r2SCAN+rVV10 gives K<sub>3</sub>BiP<sub>2</sub>S<sub>8</sub> in No. 19 a mean Bader charge on potassium atoms of 0.85 e, a mean Bader charge on bismuth atoms of 1.41 e, a mean Bader charge on phosphorus atoms of 1.71 e and a mean Bader charge on sulfur atoms of -0.92 e.
r2SCAN+rVV10 predicts that C<sub>5</sub>H<sub>10</sub>Cl<sub>2</sub>CuN<sub>4</sub> in No. 2 has a mean Bader charge on copper atoms of 1.03 e, a mean Bader charge on carbon atoms of 0.27 e, a mean Bader charge on nitrogen atoms of -0.44 e, a mean Bader charge on hydrogen atoms of 0.05 e and a mean Bader charge on chlorine atoms of -0.57 e.
r2SCAN predicts that YRhSi in No. 14 has a mean Bader charge on yttrium atoms of 1.72 e, a mean Bader charge on rhodium atoms of -1.47 e and a mean Bader charge on silicon atoms of -0.26 e.
r2SCAN+rVV10 gives KSn<sub>3</sub>As<sub>3</sub> in No. 62 a mean Bader charge on potassium atoms of 0.79 e, a mean Bader charge on tin atoms of 0.54 e and a mean Bader charge on arsenic atoms of -0.81 e.
r2SCAN gives La<sub>2</sub>Rh<sub>2</sub>In in No. 71 a mean Bader charge on lanthanum atoms of 1.34 e, a mean Bader charge on rhodium atoms of -1.24 e and a mean Bader charge on indium atoms of -0.22 e.
r2SCAN gives KPr<sub>2</sub>TaO<sub>6</sub> in No. 12 a mean Bader charge on potassium atoms of 0.84 e, a mean Bader charge on praseodymium atoms of 2.23 e, a mean Bader charge on tantalum atoms of 2.85 e and a mean Bader charge on oxygen atoms of -1.36 e.
r2SCAN gives BaAgZnGa<sub>2</sub> in No. 119 a mean Bader charge on barium atoms of 1.24 e, a mean Bader charge on silver atoms of -0.48 e, a mean Bader charge on zinc atoms of -0.14 e and a mean Bader charge on gallium atoms of -0.31 e.
r2SCAN predicts that NaInAs<sub>2</sub>O<sub>7</sub> in No. 15 has a mean Bader charge on sodium atoms of 0.90 e, a mean Bader charge on indium atoms of 2.10 e, a mean Bader charge on arsenic atoms of 2.84 e and a mean Bader charge on oxygen atoms of -1.24 e.
r2SCAN predicts that HfVP in No. 62 has a mean Bader charge on hafnium atoms of 1.37 e, a mean Bader charge on vanadium atoms of 0.57 e and a mean Bader charge on phosphorus atoms of -1.95 e.
r2SCAN predicts that Ba2Zn3In5 in P-4m2 has a mean Bader charge on barium atoms of 1.23 e, a mean Bader charge on zinc atoms of -0.32 e and a mean Bader charge on indium atoms of -0.30 e.
r2SCAN predicts that SrCaAl in Pnma has a mean Bader charge on strontium atoms of 1.24 e, a mean Bader charge on calcium atoms of 1.21 e and a mean Bader charge on aluminum atoms of -2.45 e.
r2SCAN+rVV10 gives ZnInGaTeS<sub>3</sub> in No. 1 a mean Bader charge on zinc atoms of 0.86 e, a mean Bader charge on indium atoms of 1.20 e, a mean Bader charge on gallium atoms of 1.16 e, a mean Bader charge on tellurium atoms of -0.47 e and a mean Bader charge on sulfur atoms of -0.92 e.
r2SCAN gives CoPt9Sn2 in P4/mmm a mean Bader charge on cobalt atoms of 0.82 e, a mean Bader charge on platinum atoms of -0.37 e and a mean Bader charge on tin atoms of 1.24 e.
r2SCAN gives Ba<sub>3</sub>Pt<sub>4</sub>Zn<sub>7</sub> in No. 12 a mean Bader charge on barium atoms of 1.26 e, a mean Bader charge on platinum atoms of -1.26 e and a mean Bader charge on zinc atoms of 0.18 e.
r2SCAN+rVV10 predicts that C<sub>20</sub>H<sub>34</sub>N<sub>2</sub>NiO<sub>4</sub>P<sub>2</sub>S<sub>4</sub> in No. 2 has a mean Bader charge on nitrogen atoms of -1.33 e, a mean Bader charge on hydrogen atoms of 0.05 e, a mean Bader charge on nickel atoms of 1.02 e, a mean Bader charge on carbon atoms of 0.18 e, a mean Bader charge on phosphorus atoms of 2.85 e and a mean Bader charge on oxygen atoms of -1.36 e.
r2SCAN+U+rVV10 gives MnHCl<sub>3</sub> in No. 2 a mean Bader charge on manganese atoms of 1.45 e, a mean Bader charge on hydrogen atoms of 0.39 e and a mean Bader charge on chlorine atoms of -0.61 e.
r2SCAN predicts that beta-MgPd<sub>3</sub> in No. 221 has a mean Bader charge on magnesium atoms of 1.62 e and a mean Bader charge on palladium atoms of -0.54 e.
r2SCAN gives HfVZn<sub>4</sub> in No. 216 a mean Bader charge on hafnium atoms of 1.33 e, a mean Bader charge on vanadium atoms of 0.65 e and a mean Bader charge on zinc atoms of -0.49 e.
r2SCAN gives Cu6Zn2Al in C2/m a mean Bader charge on copper atoms of -0.27 e, a mean Bader charge on zinc atoms of 0.09 e and a mean Bader charge on aluminum atoms of 1.43 e.
r2SCAN+U predicts that CoTaWO<sub>6</sub> in No. 102 has a mean Bader charge on cobalt atoms of 1.46 e, a mean Bader charge on tantalum atoms of 3.05 e, a mean Bader charge on tungsten atoms of 2.92 e and a mean Bader charge on oxygen atoms of -1.24 e.
r2SCAN gives Zr5Sn in Cmmm a mean Bader charge on zirconium atoms of 0.33 e and a mean Bader charge on tin atoms of -1.64 e.
r2SCAN predicts that Ti3Pd12Zn in P4/mmm has a mean Bader charge on titanium atoms of 1.59 e, a mean Bader charge on palladium atoms of -0.44 e and a mean Bader charge on zinc atoms of 0.52 e.
r2SCAN predicts that Li<sub>3</sub>TlMg<sub>4</sub>F<sub>12</sub> in No. 204 has a mean Bader charge on lithium atoms of 0.93 e, a mean Bader charge on thallium atoms of 0.85 e, a mean Bader charge on magnesium atoms of 1.79 e and a mean Bader charge on fluorine atoms of -0.90 e.
r2SCAN gives NiCu<sub>2</sub>Al<sub>4</sub> in No. 139 a mean Bader charge on nickel atoms of -2.21 e, a mean Bader charge on copper atoms of -1.91 e and a mean Bader charge on aluminum atoms of 1.51 e.
r2SCAN+rVV10 predicts that PtBr<sub>2</sub> (platinum dibromide) in No. 166 has a mean Bader charge on platinum atoms of 0.36 e and a mean Bader charge on bromine atoms of -0.18 e.
r2SCAN predicts that Mo<sub>2</sub>CoPt in No. 47 has a mean Bader charge on molybdenum atoms of 0.60 e, a mean Bader charge on cobalt atoms of -0.16 e and a mean Bader charge on platinum atoms of -1.05 e.
r2SCAN+U+rVV10 predicts that RbCo₂RhCl₈ in R-3 has a mean Bader charge on rubidium atoms of 0.89 e, a mean Bader charge on cobalt atoms of 1.22 e, a mean Bader charge on rhodium atoms of 1.03 e and a mean Bader charge on chlorine atoms of -0.54 e.
r2SCAN predicts that Mn<sub>2</sub>Rh<sub>4</sub>GaAl in No. 123 has a mean Bader charge on manganese atoms of 0.87 e, a mean Bader charge on rhodium atoms of -1.05 e, a mean Bader charge on gallium atoms of 0.53 e and a mean Bader charge on aluminum atoms of 1.94 e.
r2SCAN predicts that PaPdPN in No. 129 has a mean Bader charge on protactinium atoms of 2.36 e, a mean Bader charge on palladium atoms of -0.18 e, a mean Bader charge on phosphorus atoms of -0.66 e and a mean Bader charge on nitrogen atoms of -1.53 e.
r2SCAN gives Zr<sub>6</sub>RhAs<sub>2</sub> in No. 189 a mean Bader charge on zirconium atoms of 1.02 e, a mean Bader charge on rhodium atoms of -2.37 e and a mean Bader charge on arsenic atoms of -1.87 e.
r2SCAN gives TlGa<sub>2</sub>F<sub>9</sub> in No. 150 a mean Bader charge on thallium atoms of 2.03 e, a mean Bader charge on gallium atoms of 2.24 e and a mean Bader charge on fluorine atoms of -0.72 e.
r2SCAN gives TiVGa<sub>2</sub> in No. 123 a mean Bader charge on titanium atoms of 0.91 e, a mean Bader charge on vanadium atoms of 0.67 e and a mean Bader charge on gallium atoms of -0.79 e.